Simulation summary

crystal  symmetry  case  method  remark  result
gas-phase reaction CH3C(O)OH + Si(NH2)(OSiH3)3 → NH3 + Si(OSiH3)3(OC(O)(CH3))  -  second reactant: a molecular model of an amino group on oxide; surface modeled: silicon oxynitride  transition-state theory with Eckart tunneling on PBE0-D3(BJ)//ωB97X-D3(BJ)  not checked against measurements; overstated, as the saddle lies below the reactants  log10 of the rate constant in cm³ molecule⁻¹ s⁻¹ (100 °C, high-pressure limit) -15.0; log10 of the rate constant in cm³ molecule⁻¹ s⁻¹ (200 °C, high-pressure limit) -15.5; log10 of the rate constant in cm³ molecule⁻¹ s⁻¹ (300 °C, high-pressure limit) -15.8; log10 of the rate constant in cm³ molecule⁻¹ s⁻¹ (400 °C, high-pressure limit) -15.9
aqueous conversion of [Cu(C2H3O2)2(H2O)3] (square pyramidal, doublet, ligand bound by 2 carboxyl O) to [Cu(C2H3O2)2(H2O)4] (octahedral, doublet, ligand bound by 2 carboxyl O)  -  balanced by liquid water; ligand, in any protonation state: acetate  LC-ωPBE-D3(BJ)/SMD//B3LYP-D4 with no outer waters  not checked against measurements  standard Gibbs energy change at 25 °C 15.6 kJ/mol
gas-phase reaction MoCl5 + HF → MoFCl4 + HCl  -  -  transition-state theory on r²SCAN-D4//PBE0-D3(BJ)  not checked against measurements; the barrier from the reactants' complex may be much higher  log10 of the rate per molecule in s⁻¹ under 100 Pa of the co-reactant (200 °C) 2.0; log10 of the rate per molecule in s⁻¹ under 100 Pa of the co-reactant (300 °C) 2.2; log10 of the rate per molecule in s⁻¹ under 100 Pa of the co-reactant (400 °C) 2.3
6-layer WS2 slab with the stacking sequence AbA BcB CaC AbA BcB CaC  -  site order: bottom to top, uppercase = anion  rev-vdW-DF2  not checked against measurements  valence band maximum relative to the vacuum above -5.454 eV; conduction band minimum relative to the vacuum above -4.480 eV
gaseous As(OH)2  -  name: dihydroxoarsenic  ωB97M-V//ωB97X-D3(BJ)  not checked against measurements  vertical ionization energy 7.79 eV; adiabatic ionization energy 7.46 eV; vertical electron affinity 0.22 eV; adiabatic electron affinity 0.78 eV; anion vertical detachment energy 1.03 eV
Ru(0001) (clean surface)  -  Cl atom (in ClTi; bonded to Ti) of the adsorbed product of the step TiCl2* → TiCl* + Cl* (earlier: TiCl4 dissociates at its bond to Cl, then the fragment gives Cl to the face), θ = 0.99 nm⁻²  PBEsol ΔSCF on r²SCAN+rVV10 geometries  not checked against measurements; the product may have lower forms; a charge-transfer final state, so the main line may lie higher  core-level Cl 2p3/2 binding-energy shift (relative to Cl bonded to Ti in gaseous TiCl4, after adding the adsorbate-free surface's work function) -2.90 eV
the aqueous reaction NH2OH + Si(OH)3(NHSiH3) → Si(OH)3(ONH2) + SiH3(NH2)  -  undissociated molecules at 1 mol/L in pure water, no explicit solvent  ωB97M-V/SMD//B3LYP-D4  checked against only a few measurements  Gibbs energy of reaction at 25 °C -23.4 kJ/mol; electronic energy of reaction -19.0 kJ/mol
Li + Mn system (two neutral atoms in free space)  -  ΔE = E_pair − ΣE_atom, lowest electronic state identified  scalar-relativistic r²SCAN  not checked against measurements  interaction energy (0.07 Å apart) 9427.5 eV; interaction energy (0.1 Å apart) 5561.5 eV; interaction energy (0.125 Å apart) 3913.2 eV; interaction energy (0.15 Å apart) 2892.6 eV; interaction energy (0.2 Å apart) 1714.6 eV; interaction energy (0.25 Å apart) 1076.7 eV
the aqueous cleavage of the Si-N bond of Si(NH2)3-NH2 (a cluster model of silicon nitride) by OH⁻ with N(CH3)4⁺  -  3 further explicit waters, etchant at 1 mol/L, its parts already together, associative path  ωB97M-V/C-PCM//B3LYP-D4  this method missed its lab check; in ωB97M-V/SMD it lies below a neighboring minimum, so is no barrier from that side  Gibbs energy of the second transition state relative to the separated reactants (H transfer, 25 °C) 46.9 kJ/mol
dissociative ionization of gaseous TaCl(OH) by electron impact to give TaCl + OH⁺ + 2 e⁻  -  -  PBE0-D3(BJ)//ωB97X-D3(BJ)  not checked against measurements; includes a large, rough spin-orbit shift; a ground state's spin is unsure  thermochemical threshold energy at 0 K 18.66 eV
free-standing (112) slab of tetragonal (P42/nmc) Hf0.5Zr0.5O2 with 8 cation layers  -  indices defined for lattice constants 3.6, 3.6, 5.2 Å, hafnium and zirconium occupying alternate planes, double-sided adsorption with 4 H2O per side in a 37 Å² cell  one-shot HSE06 on r²SCAN+rVV10 orbitals and geometries  not checked against measurements; it may have no barrier to the lower form; sensitive to the arrangement of H; only metastable; the k-mesh can miss a band edge  ionisation energy (mean of both faces) 7.03 eV; electron affinity (mean of both faces) 0.85 eV; calculated band gap (counting any surface states) 6.18 eV
amorphous TiO2 with 4.1 OH per nm²  -  bis(ethylcyclopentadienyl)ruthenium adsorbed on a full inhibitor layer of bis(dimethylamino)dimethylsilane (bound by SiMe2(NMe2)2 + H* → SiC4H12N* + C2H7N; 2.0 per nm²), 1.46 nm² cell, gas at 10 Pa  transition-state theory on rev-vdW-DF2//r²SCAN+rVV10  not checked against measurements; one patch of a glass that a learned potential made; with estimated vibrations  log10 of the equilibrium fractional coverage by the intact molecule, ignoring reactions (250 °C) -8.4
GaN (wurtzite), Zn content 16.7% and Zr content 16.7% of cation sites  -  (0001) film, in-plane biaxial strain +2%, a single quasi-random Ga32Zn8Zr8N48 configuration  r²SCAN+rVV10  not checked against measurements  longitudinal sound speed along c at open circuit 6.80 km/s
(111) slab in vacuum with 5 cation layers cleaved from bulk cubic ZrO2 (space group P-43m)  -  H2O coverage of 4 per 45 Å² on each side  one-shot HSE06 on r²SCAN+rVV10 orbitals and geometries  not checked against measurements; the film left that phase as it relaxed, and what it became depends on the search; some molecules are loosely bound and turn easily; sensitive to the arrangement of H; the k-mesh can miss a band edge  ionisation energy (face with the higher vacuum level) 6.86 eV; ionisation energy (face with the lower vacuum level) 6.33 eV; electron affinity (face with the higher vacuum level) 1.44 eV; electron affinity (face with the lower vacuum level) 0.91 eV; calculated band gap (counting any surface states) 5.42 eV
monoclinic hafnium oxide  -  native hafnium interstitial, μ_tot(q = +1) = 1 μB, μ_tot(q = 0) = 0 μB, q = +1 in a metastable atomic configuration  HISS  this method missed its lab check  transition level above valence band (+1/0) 5.43 eV; transition level below conduction band (+1/0) 1.14 eV
bixbyite In2O3  Ia-3  Zr on In's site next to interstitial O, charge +1, on the In site with 6 O at 2.13 to 2.23 Å, atom: Zr with 7 O at 2.09 to 2.21 Å, part of the defect  r²SCAN ΔSCF  such values missed their lab check, which had only other elements  core-level Zr 3d binding-energy shift (relative to Zr on In's site at charge +1) -0.14 eV; initial-state part of the Zr 3d shift (relative to Zr on In's site at charge +1) -0.15 eV; final-state (screening) part of the Zr 3d shift (relative to Zr on In's site at charge +1) 0.01 eV
shorted BaTiO3 FeCAP (P4mm phase, (001) orientation) with SrO-terminated SrRuO3(001) on both sides  -  17 cation planes thick, ending in TiO2, cubic perovskite SrRuO3 strained to fit the film, abrupt single-domain model, with Al in place of all the outermost cations at its top interface, polarized toward the top interface, reached by spontaneous reversal from the opposite polarity  r²SCAN+rVV10  not checked against measurements; sensitive to spin  out-of-plane electric field in the film (negative if it opposes the polarization) 0.0 MV/cm
reaction TiCl4(g) + Si2Cl6(g) + 5 H2(g) → TiSi2(s) + 10 HCl(g)  -  -  r²SCAN+rVV10//rev-vdW-DF2  this method missed its lab check, putting depositions too far uphill  electronic reaction energy 7.93 eV; reaction free energy with each gas at 1 bar (200 °C) 5.79 eV; reaction free energy with each gas at 1 bar (300 °C) 5.35 eV; reaction free energy with each gas at 1 bar (400 °C) 4.91 eV
CO over Ir(111) partly covered by a (2×2) O adlayer of one-quarter monolayer in fcc threefold hollows  -  adsorbed without dissociation, 0.98/nm²  r²SCAN+rVV10  -  net Bader charge on the adsorbate -0.08 e; work function change on adsorption 0.09 eV
gas-phase reaction Ru(dmpd)2 → Ru(dmpd) + dmpd  -  dmpd: 2,4-dimethylpentadienyl  PBE0-D3(BJ)  -  shortest Ru-C distance to the leaving ligand in the reactant 2.162 Å; longest Ru-C distance to the leaving ligand in the reactant 2.205 Å; total Wiberg-Mayer bond order to the leaving ligand 1.92; Bader charge on the leaving ligand in the reactant -0.37 e; electronic dissociation energy to unrelaxed fragments 606 kJ/mol
gas-phase ion-pair formation e⁻ + TeH(OMe) → Te(OMe)⁺ + H⁻ + e⁻  -  -  CCSD(T)//ωB97X-D3(BJ)  not checked against measurements  thermochemical threshold energy at 0 K 10.21 eV
amorphous In-Zn-O with In:Zn = 1:1  -  O atom (of a hydroxyl; neighbours In at 2.15 Å (which has 6 O), In at 2.24 Å (5 O), In at 2.36 Å (6 O); H at 1.065 Å; 1.06 Å from the defect) at interstitial H (charge +1; as a hydroxyl; nearest metals In at 2.6 Å, In at 2.6 Å, In at 2.7 Å, In at 2.8 Å and In at 2.8 Å)  r²SCAN ΔSCF  a learned potential made the glass; includes a lasting rearrangement of the glass; without the cell's charged background, about 0.2 eV higher per unit of positive charge  core-level O 1s binding-energy shift (relative to its element's mean in the defect-free film) 1.07 eV
the gas-phase ion-pair formation e⁻ + Ga(EtCp)Me → GaMe⁺ + EtCp⁻ + e⁻  -  -  B2GP-PLYP-D3(BJ)//ωB97X-D3(BJ)  not checked against measurements  thermochemical threshold energy at 0 K 7.33 eV
a single Ir adatom on Ti(0001) under 3% of biaxial tension  -  -  PBEsol  -  distance to the nearest Ti atom (at the easiest hop's saddle) 2.33 Å; height above the clean surface's outermost atom (at the easiest hop's saddle) 1.62 Å; magnitude of its Hirshfeld spin moment (at the easiest hop's saddle) 0.01 μB